First-principles data

Task: estimate the HSE06 on r2SCAN geometries result for an O atom (bonded to 2 In and 1 Zn; 3.90 Å from the defect) at an O vacancy (charge 0; the missing O was bonded to 4 In; nearest metals In at 1.8 Å, In at 1.9 Å, In at 1.9 Å, In at 3.6 Å and In at 3.7 Å) in amorphous phase of In-Ga-Zn-O with 5:1:3 cation stoichiometry (remark: such values missed their lab check; a learned potential made the glass).
Answer: C_Q(¹⁷O) 4.13 MHz

Task: estimate the r²SCAN result for an O atom (bonded to 4 Zn; 3.11 Å from the defect) at an O vacancy with one H 2.6 Å away (charge +1; as H on metal; the missing O was bonded to 1 In and 3 Zn; the metals nearest to the vacant site are Zn at 2.4 Å, Zn at 2.6 Å, Zn at 2.7 Å, In at 2.9 Å and Zn at 3.1 Å) in amorphous In-Zn-O with In:Zn = 1:5 (remark: such values missed their lab check; a learned potential made the glass; includes a lasting rearrangement of the glass).
Answer: C_Q(¹⁷O) -2.51 MHz and quadrupolar asymmetry parameter η_Q 0.80

Task: estimate the r²SCAN result for an O atom (bonded to 1 In and 2 Ga; to 3 Ga without the defect; 2.63 Å from the defect) at an O vacancy holding one H (charge -1; as H on metal; the missing O was bonded to 1 In, 1 Ga and 1 Zn; nearest metals Zn at 1.7 Å, In at 1.9 Å, Ga at 2.3 Å, Ga at 2.6 Å and Ga at 3.1 Å) in InGaZnO₄ in the amorphous state (remark: such values missed their lab check; a learned potential made the glass; it may ionize in a larger cell; metals trap two of the electrons, and in HSE06 such forms are almost never as stable as charge +1).
Answer: C_Q(¹⁷O) 5.51 MHz and quadrupolar asymmetry parameter η_Q 0.69

Task: estimate the r²SCAN result for an O atom (bonded to 1 Ga and 3 Zn at 1.92 to 2.03 Å) in amorphous phase of In-Ga-Zn-O with 1:3:6 cation stoichiometry (no defects, quench #8) (remark: such values missed their lab check; a learned potential made the glass).
Answer: C_Q(¹⁷O) 1.97 MHz and quadrupolar asymmetry parameter η_Q 0.82

Task: estimate the HSE06 on r2SCAN geometries result for an O atom (bonded to 3 Ga at 1.84 to 2.07 Å) in amorphous Ga-Zn-O with Ga:Zn = 5:1 (no defects, quench #7) (remark: such values missed their lab check; a learned potential made the glass).
Answer: C_Q(¹⁷O) 5.30 MHz

Q: What does HSE06 on r2SCAN geometries give for an O atom (bonded to 1 In and 2 Ga; to 2 In and 2 Ga without the defect; 1.89 Å from the defect) at interstitial H (charge -1; as a hydroxyl; nearest metals Ga at 2.3 Å, Ga at 2.4 Å, Ga at 2.6 Å, Ga at 3.0 Å and In at 3.3 Å) in amorphous In-Ga-O with In:Ga = 1:2 (remark: such values missed their lab check; a learned potential made the glass; metals trap two of the electrons, and in HSE06 such forms are almost never as stable as charge +1)?
A: The C_Q(¹⁷O) is 5.51 MHz.

Q: What does HSE06 on r2SCAN geometries give for an O atom (bonded to 3 In and 1 Zn at 1.96 to 2.37 Å) in amorphous phase of In-Ga-Zn-O with 2:1:3 cation stoichiometry (no defects, quench #6) (remark: such values missed their lab check; a learned potential made the glass)?
A: The C_Q(¹⁷O) is 2.86 MHz.

Task: estimate the HSE06 on r2SCAN geometries result for an O atom (bonded to 3 Ga at 1.85 to 2.00 Å) in amorphous In-Ga oxide (In:Ga = 1:5) (defect-free, quenched sample 6) (remark: such values missed their lab check; a learned potential made the glass).
Answer: C_Q(¹⁷O) 5.68 MHz

Q: What does HSE06 on r2SCAN geometries give for an O atom (bonded to 2 In and 1 Zn; 3.96 Å from the defect) at an O vacancy holding one H (charge +1; as H on metal; the missing O was bonded to 1 In, 1 Ga and 2 Zn; nearest metals In at 2.0 Å, Zn at 2.1 Å, Zn at 2.3 Å, Ga at 2.5 Å and In at 3.6 Å) in amorphous In-Ga-Zn oxide (In:Ga:Zn = 3:2:1) (remark: such values missed their lab check; a learned potential made the glass; includes a lasting rearrangement of the glass)?
A: The C_Q(¹⁷O) is 4.20 MHz.

Task: estimate the r²SCAN result for an O atom (neighbours Ga at 1.82 Å (which has 4 O), Zn at 2.02 Å (3 O), In at 2.31 Å (6 O), In at 2.42 Å (6 O); 3.15 Å from the defect) at an O vacancy holding one H (charge +1; as H on metal; the missing O was bonded to 3 In and 1 Zn; nearest metals In at 1.8 Å, Zn at 2.0 Å, In at 2.2 Å, Ga at 3.5 Å and Zn at 3.7 Å) in amorphous phase of In-Ga-Zn-O with 2:1:2 cation stoichiometry (remark: such values missed their lab check; a learned potential made the glass; includes a lasting rearrangement of the glass).
Answer: C_Q(¹⁷O) -2.70 MHz and quadrupolar asymmetry parameter η_Q 0.84

Task: estimate the HSE06 on r2SCAN geometries result for an O atom (bonded to 1 Ga and 2 Zn at 1.81 to 2.00 Å) in amorphous Ga-Zn-O with Ga:Zn = 1:2 (no defects, quench #5) (remark: such values missed their lab check; a learned potential made the glass; the sign means little, as η is near 1).
Answer: C_Q(¹⁷O) -5.03 MHz

Q: What does HSE06 on r2SCAN geometries give for an O atom (bonded to 1 Ga and 3 Zn at 1.82 to 2.10 Å) in amorphous Ga-Zn-O with Ga:Zn = 1:5 (no defects, quench #5) (remark: such values missed their lab check; a learned potential made the glass)?
A: The C_Q(¹⁷O) is 3.80 MHz.